Simulation summary

[PBEsol] HgCs₂GeCl₆ (Amm2, orthorhombic), uniaxial [001] strain of +1.5%: longest center-to-vertex distance in the Cl coordination polyhedron = 2.670 Å, average strain perpendicular to the loading direction = -0.400 %
[PBE] GaCuAsCl (Cc, monoclinic), uniaxial [010] strain of -0.75%: longest center-to-vertex distance in the Cl coordination polyhedron = 2.636 Å, average strain perpendicular to the loading direction = 0.286 %
[PBE] Sc₂PBr₂Cl (Pmmm, orthorhombic), (010) biaxial strain, ε = +1%: longest center-to-vertex distance in the Cl coordination polyhedron = 2.616 Å, strain along the (010) plane normal = -0.268 %
[rev-vdW-DF2] CrAlO2Cl2 (Pmm2): longest center-to-vertex distance in the Cl coordination polyhedron = 2.314 Å
[rVV10] CdNiCl4 (C2/m), -1.2% uniaxial strain along [010]: longest center-to-vertex distance in the Cl coordination polyhedron = 2.667 Å, average strain perpendicular to the loading direction = 0.344 %
[r²SCAN] Sc2PCl (Fmmm), at 3 GPa: longest center-to-vertex distance in the Cl coordination polyhedron = 2.651 Å, relative volume variation = -4.641 %
[PBEsol] InAgAsCl (I2₁2₁2₁, orthorhombic): longest center-to-vertex distance in the Cl coordination polyhedron = 2.815 Å
[PBE+D3(BJ)] VAsCl (Amm2), -1.6% uniaxial strain along [001]: longest center-to-vertex distance in the Cl coordination polyhedron = 2.389 Å, average strain perpendicular to the loading direction = 0.738 %
[rev-vdW-DF2] VInP₂Cl₂ (Pm, monoclinic), (100) biaxial strain, ε = +1%: longest center-to-vertex distance in the Cl coordination polyhedron = 2.541 Å, strain along the (100) plane normal = -1.377 %
[rev-vdW-DF2] iron oxychloride (P2/c, monoclinic), uniaxial [100] strain of -0.5%: longest center-to-vertex distance in the Cl coordination polyhedron = 2.345 Å, average strain perpendicular to the loading direction = 0.164 %
[r2SCAN+D3(BJ)] VOCl (Pmmn), -0.8% biaxial strain in the (001) plane: longest center-to-vertex distance in the Cl coordination polyhedron = 2.364 Å, strain along the (001) plane normal = 0.842 %
[PBE+D3(BJ)] BiCdO₂Cl (P2₁/m, monoclinic), uniaxial [001] strain of -1%: longest center-to-vertex distance in the Cl coordination polyhedron = 2.534 Å, average strain perpendicular to the loading direction = 0.402 %
[PBE] Li₄Cl₃Br (Cmmm, orthorhombic): longest center-to-vertex distance in the Cl coordination polyhedron = 2.622 Å
[PBEsol] Pb₂Cs₂Cl₅Br (Cmmm, orthorhombic): longest center-to-vertex distance in the Cl coordination polyhedron = 2.835 Å
[PBE+D3(BJ)] AlCuCl₂Br₂ (Cm, monoclinic), uniaxial [010] strain of -1%: longest center-to-vertex distance in the Cl coordination polyhedron = 2.365 Å, average strain perpendicular to the loading direction = 0.231 %
[PBEsol] Au₄N₃Cl₃ (C2, monoclinic), uniaxial [010] strain of +2%: longest center-to-vertex distance in the Cl coordination polyhedron = 2.501 Å